Simulation summary

PBEsol gives MgCdTeSe in Cc a mean atomic volume of 30.2 Å^3/atom.
N12 gives In2AlBSb4 in P1 a DOS within ~0.4 eV of EF of 0.099 states/eV per atom.
PBEsol predicts that a (10-11) thin film of Au4InGa2 (slab thickness of about 11 Å, indexed in the ordered cell, Ga atoms nearest the surface replaced with Al) has a DOS within ~0.2 eV of EF of 0.318 states/eV per atom.
r2SCAN gives Ti substituting for Y (site 2 of 2) in CaY2ZrO6 in R3 (1 in 8) an a-axis length of 5.687 Å, a cell parameter along the c axis of 14.75 Å, an average nearest-neighbor distance at the 6-coordinate dopant site of 2.121 Å and a change in cell volume per atom of -2.020 %.